DFT results

gas-phase dissociative ionization e⁻ + InH2(NHtBu) → InH2⁺ + NHtBu + 2 e⁻; ωB97M-V//ωB97X-D3(BJ) (remark: not checked against measurements); thermodynamic energy threshold E<sub>thr</sub> at 0 K 9.69 eV
MoSi<sub>2</sub> (moly disilicide) (I4/mmm, tetragonal), free-standing (001) slab, 0.78 nm thick,, 6 atomic planes, Si termination top and bottom, bulk-truncated d<sub>12</sub>(Si–Mo) = 1.29 Å, 300 K, I ∥ [110]; PBEsol on rescaled r2SCAN geometries (remark: not checked against measurements; very sensitive to the Fermi level); ballistic conductance per unit width G/W 4.15 G₀/nm; Sharvin conductance per unit area 0.412 ×10¹⁵ S/m²; ballistic conductance per unit area relative to bulk 3.39; σ/σ<sub>bulk</sub> in the constant relaxation time approximation with τ = τ<sub>bulk</sub> 2.62
amorphous Si3N4 with 4.3 NH2 and 4.3 NH per nm², reaction N-H* + MoO2(acac)2 → N-MoO2(acac)* + Hacac (MoO2(acac)2 = bis(acetylacetonato)dioxomolybdenum) at a full inhibitor layer of acetic acid (bound by AcOH + NH2* → C2H3O2* + NH3; 4.3 per nm²), 1.16 nm² cell; ωB97M-V//r2SCAN+rVV10 (remark: not checked against measurements; an unconfirmed saddle; its edge-sharing tetrahedra may be unusually reactive; one patch of a glass that a learned potential made; the slab has a lower form); transition-state energy relative to the separated reactants 0.95 eV; energy barrier with respect to the adsorbed state 2.06 eV; shift of the transition-state energy by the inhibitor, inhibited less uninhibited surface, each at its best site 1.44 eV
aqueous Si(OH)<sub>3</sub>-OSi(OH)<sub>3</sub> + HF reaction (Si–O cleavage, SiO<sub>2</sub> cluster model), 3 added explicit waters, c(etchant) = 1 mol/L, along the associative path; ωB97M-V/SMD//B3LYP-D4 (remark: this method missed its lab check); relative Gibbs energy of the pre-reactive complex (25 °C, separated reactants as zero) 15.9 kJ/mol; G<sub>rel</sub> of the 1st TS (forming Si–F bond, 25 °C, zero at separated reactants) 58.3 kJ/mol; relative Gibbs energy of intermediate 1 (adduct, 25 °C, separated reactants = 0) 32.8 kJ/mol; TS2 free energy referenced to the free reactants (H-transfer step, T = 25 °C) 34.4 kJ/mol; ΔG(separated reactants → adduct Int2) at 25 °C 30.8 kJ/mol; TS3 free energy vs. free reactants (Si-O bond rupture, 25 °C) 36.3 kJ/mol
ionizing collision of an electron with a free ZrOF<sub>2</sub> molecule producing ZrF<sub>2</sub> + O⁺ + 2e; r2SCAN-D4//ωB97X-D3(BJ) (remark: not checked against measurements; a ground state's spin is unsure); thermodynamic energy threshold E<sub>thr</sub> at 0 K 21.16 eV
bare monoclinic HfO2(-111), C atom (bonded to 2 H, C and Al, and to Hf of the surface) of intact adsorbed AlEt3, coverage 0.76 per nm²; r2SCAN ΔSCF on r2SCAN+rVV10 geometries (remark: not checked against measurements); binding-energy shift ΔE<sub>B</sub> of the C 1s level relative to C with 2 H, C and Al as neighbors in gaseous Et3Al -0.61 eV; initial-state part of the C 1s shift (relative to C bonded to 2 H, C and Al in gaseous AlEt3) 0.73 eV; final-state (screening) part of the C 1s shift (relative to C bonded to 2 H, C and Al in gaseous AlEt3) -1.34 eV
(0001) surface of ruthenium with every fcc hollow occupied by one hydrogen atom, surface Ru atom (bonded to H and 9 Ru, and to N of the adsorbate; level with the adsorbate-free surface's top heavy atom) beside reacted Co(CO)3(NO) (turned into C3HCoNO4 (with H from the slab, on H and Ru)), adsorbed at an areal density of 0.99/nm²; r2SCAN on r2SCAN+rVV10 geometries (remark: other products may be lower); Q<sub>Bader</sub> of Ru (ground state) 0.28 e; Ru Bader charge (core-hole state, incl. hole charge) -0.04 e
CH<sub>2</sub>CCH<sub>2</sub> on Co(0001); rev-vdW-DF2 (remark: the program warned about an electronic state); shortest C–Co bond length between adsorbate and surface 1.91 Å; longest intra-adsorbate C-H bond length 1.13 Å; d<sub>max</sub>(C-C) within the adsorbate 1.45 Å
gas-phase protolysis Ru(dmpd)2 + HCl → Ru(dmpd)Cl + Hdmpd, Hdmpd: 2,4-dimethyl-1,3-pentadiene, dmpd: 2,4-dimethylpentadienyl; ωB97M-V//ωB97X-D3(BJ) (remark: this method missed its lab check on transition metals' reaction enthalpies); enthalpy of reaction at 298 K 79.1 kJ/mol; Gibbs free energy of reaction at 100 °C and 1 bar 42.1 kJ/mol; Gibbs free energy of reaction at 200 °C and 1 bar 33.1 kJ/mol; Gibbs free energy of reaction at 300 °C and 1 bar 24.4 kJ/mol; Gibbs free energy of reaction at 400 °C and 1 bar 16.0 kJ/mol
dipolar dissociation (DD) channel e⁻ + IrOCl<sub>3</sub> → Cl⁻ + [IrOCl<sub>2</sub>]⁺ + e⁻ (gas phase); CCSD(T)//ωB97X-D3(BJ) (remark: not checked against measurements; some of this molecule's thresholds have a large triples correction); thermodynamic energy threshold E<sub>thr</sub> at 0 K 8.12 eV
one extra Mo atom in phosphosilicate glass whose P:Si atomic ratio is 1:8, charge q = +1, average of all cells; r²SCAN (remark: not checked against measurements; the glass is a bond-switching model; an electronic state is unsure; a lower path may be missing); migration energy barrier to a distance of 10 Å, referenced to the lowest site 2.18 eV
I-covered W(110) (0.9 I atoms per nm² on the terrace), etch step *WI3 + *I → WI4(g) (the W is an adatom, and takes I from the terrace), surface area of 1.13 nm² per cell; rev-vdW-DF2//r2SCAN+rVV10 (remark: not checked against measurements; a lower path may exist; no saddle was found; the initial surface has a lower form; the open-shell product is less sure); energy barrier 7.47 eV
a-SiO<sub>2</sub> (1 OH per 6 Si, Si<sub>36</sub>O<sub>75</sub>H<sub>6</sub> supercell), one HF molecule; rev-vdW-DF2 on r2SCAN+rVV10 geometries (remark: not checked against measurements; the glass is a bond-switching model); energy of solution at the energetically preferred site (w.r.t. the free gas, negative means bound, median of 5 model cells) -0.61 eV
(001) surface of CuCl<sub>2</sub>, top Cu atom (originally bonded to 4 Cl) carrying 1 CO, surface area of 1.67 nm² per cell; r2SCAN+rVV10 (remark: a lower magnetic state may exist; an electron also moves, which the equation doesn't show; its electronic state is in doubt); q<sub>Bader</sub>(Cu) 0.82 e; combined Bader charge of the ligands -0.03 e; outward shift of the Cu atom 2.17 Å; shortest surface bond of the Cu atom 2.27 Å; number of surface bonds retained by the Cu atom 3
non-crystalline GeO<sub>2</sub>, reaction Ge-O + HF → Ge-F + H-O of one molecule with one Ge-O bond, at one 1.77 Å bond picked for a low product, with the attacked Ge bonded to 4 O, and the leaving O to 2 Ge at an angle of 114° to the bond, in the product; r2SCAN+rVV10 (remark: a learned potential made the glass); Ge–O distance for the scissile bond (attacked to departing atom) 3.03 Å; r(Ge_attacked–F_molecule) 1.72 Å; F(molecule)–H(transferred) distance 3.47 Å; r(leaving O···transferred H) 0.98 Å
CH<sub>3</sub>O/Rh(111), in-plane cell area 1.01 nm²; r2SCAN+rVV10//rev-vdW-DF2 (remark: at best metastable in rev-vdW-DF2; the slab's lower magnetic state isn't used); mean energy of formation per adspecies at a surface density of 11.9 nm⁻², relative to CH<sub>4</sub>(g), H<sub>2</sub>O(g) and H<sub>2</sub>(g) 1.77 eV
amorphous Al<sub>2</sub>O<sub>3</sub> with 7.2 OH per 100 Å² of surface, reaction [C4H10O3P]* + Mo(CO)6 → [C4H10O3P]Mo(CO)5* + CO at a full inhibitor layer of butylphosphonic acid (bound by BuPO3H2 + OH* → PC4H10O3* + H2O; 5.4 per nm²), A = 1.11 nm² per cell; HSE06-D3(BJ)//r2SCAN+rVV10 (remark: not checked against measurements; one patch of a glass that a learned potential made; the reference layer relaxed to a lower form; the slab has a lower form); ΔE<sub>rxn</sub> (separated reactants → separated products) 1.48 eV
reaction Ti(HN(CH3)2)(N(CH3)2)(NH2)* → Ti(N(CH3)2)(NH2)* + HN(CH3)2* on N/Ti-terminated TiN(100); r2SCAN+rVV10//rev-vdW-DF2 (remark: this method puts whole depositions too far uphill); reaction energy with each species adsorbed separately -0.06 eV
amorphous 3:1:2 indium-gallium-zinc oxide, In atom (bonded to 6 O; 3.41 Å from the defect) at an O vacancy (charge 0; the missing O was bonded to 3 In and 1 Zn; nearest metals Zn at 1.5 Å, In at 2.0 Å, In at 2.4 Å, In at 2.7 Å and In at 3.4 Å); HSE06 on r2SCAN geometries (remark: such values missed their lab check, which had only other elements; a learned potential made the glass; includes a lasting rearrangement of the glass); nuclear quadrupole interaction constant C_Q(¹¹⁵In) 170 MHz
amorphous In2O3, O atom (bonded to 3 In at 2.06 to 2.21 Å), defect-free, quenched sample 4; HSE06 on r2SCAN geometries (remark: such values missed their lab check; a learned potential made the glass); ¹⁷O quadrupolar coupling constant C_Q 5.01 MHz
amorphous 1:3:6 indium-gallium-zinc oxide, Ga atom (bonded to 4 O; 2.56 Å from the defect) at interstitial H (charge -1; as a hydroxyl; nearest metals Zn at 2.4 Å, Zn at 2.5 Å, Zn at 2.6 Å, Ga at 2.6 Å and Zn at 3.0 Å); r²SCAN (remark: not checked against measurements; a learned potential made the glass; metals trap two of the electrons, and in HSE06 such forms are almost never as stable as charge +1; includes a lasting rearrangement of the glass; without the cell's charged background, about 0.2 eV higher per unit of positive charge; with the core hole its sign may differ); initial-state Ga 1s core-level binding energy shift relative to the Ga average in the defect-free film 0.44 eV; Ga 1s BE shift (initial state only, same atom, defective minus pristine) 0.60 eV
initially clean RuAl(110) after adsorption of 4.0 N atoms per nm², reaction NH3(g) → N(surface) + 3/2 H2(g), surface area of 1.00 nm² per cell; RPBE//r2SCAN+rVV10 (remark: r2SCAN+rVV10 missed its lab check; r2SCAN+rVV10's magnetism here may be an artefact); mean reaction energy between zero coverage and this coverage 0.47 eV
wurtzite ZnO, (0001) film at 0% biaxial strain, uniform polarization reversal through the layered hexagonal structure; HSE06 on r2SCAN+rVV10 geometries (remark: not checked against measurements); energy barrier for polarization reversal 286.3 meV per formula unit
borophosphosilicate glass (Si<sub>28</sub>B<sub>6</sub>P<sub>4</sub>O<sub>75</sub>, B:P:Si = 3:2:14), reaction P=O + HF → P(F)-OH of one molecule with one P=O bond, at one 1.46 Å bond picked for a low transition state and for a low product, with the attacked P bonded to 4 O, and the double bond's O to 1 P, in the product; r2SCAN+rVV10 (remark: the glass is a bond-switching model); distance from the attacked P to the double bond's O 1.57 Å; r(P_attacked–F_molecule) 1.74 Å; F(molecule)–H(transferred) distance 2.11 Å; distance from the double bond's O to the transferred H 1.01 Å
the gas-phase reaction Sn(tBu)(NMe2)3 → Sn(tBu)(NMe2)2 + NMe2; a collision-limit estimate on ωB97M-V//PBE0-D3(BJ) (remark: not checked against measurements); maximum possible log10 k∞ at 200 °C, k∞ in s⁻¹ -6.5; maximum possible log10 k∞ at 300 °C, k∞ in s⁻¹ -1.8; maximum possible log10 k∞ at 400 °C, k∞ in s⁻¹ 1.5
gas-phase dissociation GeMe3F⁺ → GeMe3 + F⁺; ωB97M-V//ωB97X-D3(BJ) (remark: not checked against measurements); D(0 K) 13.57 eV
gaseous [CuF]2, name: copper monofluoride dimer; ωB97M-V//ωB97X-D3(BJ); Cu(3d) character of the hole left by vertical ionisation 65 %; Cu(4s) character of the hole left by vertical ionisation 19 %; F(2p) character of the hole left by vertical ionisation 12 %; proportion of the orbital vacated on vertical ionisation lying outside the occupied shells of the free atoms 4 %; RMS radius of the orbital vacated by vertical ionization 1.3 Å
isolated system of one neutral hydrogen atom and one neutral zirconium atom, lowest state identified, atoms colliding head-on, vs. initial relative kinetic energy; scalar-relativistic PBE0 (remark: not checked against measurements); distance of closest approach at 1000 eV 0.181 Å; distance of closest approach at 3000 eV 0.0960 Å
LiIrSn<sub>4</sub> (I4/mcm, tetragonal), r2SCAN lattice parameters and atomic positions; HSE06 + Boltzmann transport with a constant mean free path (remark: not checked against measurements); [ρ(B) − ρ(0)]/ρ(0) (orbital, B ⊥ J, mean of three axes, Bλ = 100 T nm) 5.9 %; [ρ(B) − ρ(0)]/ρ(0) (orbital, B ⊥ J, mean of three axes, Bλ = 1000 T nm) 180 %; three-axis-averaged longitudinal orbital magnetoresistance at Bλ = 100 T·nm 2.8 %; three-axis-averaged longitudinal orbital magnetoresistance at Bλ = 1000 T·nm 33 %
SiGe (F-43m, cubic), primary Si recoil, E<sub>recoil</sub> = 11.9 eV, single run, T = 0 K, N = 144 atoms, CN = 4 (Ge), PKA direction [0.27 -0.77 1], 48° off the PKA→Ge bond vector, impact parameter b = 1.0 Å to Si 3.8 Å ahead; r2SCAN molecular dynamics; distance of the primary knock-on atom (PKA) from its initial position at 37.53 fs 2.59 Å; distance of the primary knock-on atom (PKA) from its initial position at 55.14 fs 3.29 Å; distance of the primary knock-on atom (PKA) from its initial position at 83.97 fs 3.98 Å; distance of the primary knock-on atom (PKA) from its initial position at 123.71 fs 4.73 Å; distance of the primary knock-on atom (PKA) from its initial position at 188.3 fs 4.97 Å; distance of the primary knock-on atom (PKA) from its initial position at 277.73 fs 4.83 Å
SiH<sub>3</sub>(NiPr<sub>2</sub>)/Ge(100)-(2×1)-Cl (one Cl bonded to each dimer atom), not dissociated, surface concentration 0.78E14 cm-2; r2SCAN+rVV10 (remark: at best metastable, as a reacted form is lower in r2SCAN+rVV10); total Bader charge summed over the adsorbate atoms, net of nuclear charge 0.04 e; adsorption-induced vacuum level shift -0.24 eV
clean monoclinic WO<sub>3</sub>(001), ordered monolayer of the amine C10H6F17N (R-NH2 → RNH2*, R = 1H,1H,2H,2H-perfluorodecyl), coverage 1.84 molecules nm⁻², 1 per surface cell; rev-vdW-DF2; count of tail torsion angles in the gauche state 0 per cell; average number of bonds formed with the substrate 1 per molecule; N_ads–W_surf bond distance 2.36 Å